Computed values

We ran LDA on a (010)-oriented surface of GeNiPtSi (P21/m) (7.1 Å thick) and found that its density of states within about 0.2 eV of the Fermi level is 0.535 states/eV per atom.

When a (100)-oriented surface of Al2Ga (C2/m) (21.0 Å thick) is calculated with LDA (remark: doubtful), the density of states within about 0.2 eV of the Fermi level is 0.381 states/eV per atom.

We ran PBE on a (010)-oriented surface of HfSi2Ti (Pmc21) (5.1 Å thick) and found that its density of states within about 0.2 eV of the Fermi level is 1.115 states/eV per atom.

We ran r2SCAN on a (11-20)-cut slab of CTa2 (approximately 8 Å thick, with Hf on the outermost Ta sites) and found that its density of states within about 0.2 eV of the Fermi level is 0.824 states/eV per atom.

When a (10-10)-oriented surface of N3Nb2 (P-3m1) (5.2 Å thick) is calculated with LDA (remark: doubtful), the density of states within about 0.2 eV of the Fermi level is 0.181 states/eV per atom.

When an atomically thin sheet of AgF2 (P21/c) (1-layer) is calculated with PBE+D4, the density of states within about 0.2 eV of the Fermi level is 0.816 states/eV per atom.

When a (100)-oriented surface of B2CoFe (I-4m2) (7.3 Å thick) is calculated with PBEsol, the density of states within about 0.2 eV of the Fermi level is 0.668 states/eV per atom, the spin polarisation near the Fermi level is -42.95 % and the largest spin moment on one atom is 1.772 μB.

When a (001)-oriented surface of rutile MoO2 (P42/mnm) (6.7 Å thick) is calculated with r2SCAN, the density of states within about 0.2 eV of the Fermi level is 0.193 states/eV per atom.

When WC-type NV is calculated with PBEsol (remark: doubtful), the density of states within about 0.2 eV of the Fermi level is 0.158 states/eV per atom.

When a (110)-oriented surface of CNV2 (P4/mmm) (10.3 Å thick) is calculated with PBE, the density of states within about 0.2 eV of the Fermi level is 0.712 states/eV per atom.

We ran r²SCAN+SOC on Al2CuIr (Cmme) and found that its density of states within about 0.2 eV of the Fermi level is 0.076 states/eV per atom.

When a (111)-cut slab of Fe (approximately 8 Å thick, with Ru on the outermost Fe sites) is calculated with PBE, the density of states within about 0.2 eV of the Fermi level is 1.151 states/eV per atom, the spin polarisation near the Fermi level is 10.15 % and the largest spin moment on one atom is 1.291 μB.

We ran PBE on the (001) surface of rock-salt NbC (Fm-3m) (13.4 Å film) and found that its density of states within about 0.2 eV of the Fermi level is 0.343 states/eV per atom.

When a (110)-oriented surface of MoReS2Te2 (Imm2) (15.0 Å thick) is calculated with PBE, the density of states within about 0.2 eV of the Fermi level is 0.308 states/eV per atom.

We ran WC on NbMo2 (P-3m1) and found that its density of states within about 0.2 eV of the Fermi level is 0.865 states/eV per atom.

We ran PBE on a (10-10)-oriented surface of C3HfTi2 (P-3m1) (8.2 Å thick) and found that its density of states within about 0.2 eV of the Fermi level is 0.612 states/eV per atom.

When Fe3Si (Fm-3m) is measured, the ordered moment is 2.15 μB (Cu2MnAl type, for Fe, Fe II site). When gupeiite (Fe3Si) is calculated with PBE, the density of states within about 0.2 eV of the Fermi level is 0.802 states/eV per atom, the mean Fermi velocity is 2.308 10⁵ m/s, the spin polarisation near the Fermi level is 3.31 % and the largest spin moment on one atom is 2.498 μB.

We ran PBE on a (110)-oriented surface of CoFe2Ni (P4/mmm) (8.1 Å thick) and found that its density of states within about 0.2 eV of the Fermi level is 0.726 states/eV per atom, its spin polarisation near the Fermi level is -62.92 % and its largest spin moment on one atom is 2.974 μB.

When the (101) surface of RuNiSi4 (P4/mmm) (6.4 Å film) is calculated with PBE, the density of states within about 0.2 eV of the Fermi level is 0.446 states/eV per atom.

We ran PBE on CoCuNi (Imm2) and found that its density of states within about 0.2 eV of the Fermi level is 1.141 states/eV per atom, its mean Fermi velocity is 2.407 10⁵ m/s, its spin polarisation near the Fermi level is -73.04 % and its largest spin moment on one atom is 1.639 μB.

When a (001)-cut slab of NiY (approximately 11 Å thick, with Si on the outermost Ni sites) is calculated with PW91, the density of states within about 0.2 eV of the Fermi level is 0.840 states/eV per atom.

We ran PBE+SOC on a (100)-oriented surface of GePdPtSi (Pmn21) (7.2 Å thick) and found that its density of states within about 0.2 eV of the Fermi level is 0.407 states/eV per atom.

We ran r²SCAN+rVV10 on a (11-20)-oriented surface of CHfNNb (R3m) (6.3 Å thick) (remark: doubtful) and found that its density of states within about 0.2 eV of the Fermi level is 0.390 states/eV per atom.

When a (11-20)-oriented surface of WC-type CMo (4.4 Å thick) is calculated with PBEsol, the density of states within about 0.2 eV of the Fermi level is 0.677 states/eV per atom.